DFT-PBEsol gives PdAg3 in I4/mmm (+3% [001] uniaxial strain) a density of states within about 0.2 eV of the Fermi level of 0.305 states/eV per atom and a mean Fermi velocity of 9.616 10⁵ m/s.
optB86b-vdW gives HfZrN2 in P-6m2 (-0.5% [1-100] uniaxial strain) a density of states within about 0.2 eV of the Fermi level of 0.269 states/eV per atom, an energy relative to the unstrained cell of 0.451 meV/atom and a uniaxial stress, positive in tension of -2.275 GPa.
DFT-PBEsol gives CrWCN in P3m1 a density of states within about 0.2 eV of the Fermi level of 0.518 states/eV per atom, a mean Fermi velocity of 3.523 10⁵ m/s, a Drude plasma energy (mean over directions) of 4.668 eV, a Drude plasma energy (in the basal plane) of 4.490 eV, a Drude plasma energy (along c) of 5.004 eV and a resistivity times mean free path, ρλ (mean over directions) of 8.887 10⁻¹⁶ Ω m².
revPBE predicts that Hf3Zr2C5 in R-3m (sheared by +1.8% between the [0001] and [1-100] axes) has a density of states within about 0.2 eV of the Fermi level of 0.142 states/eV per atom.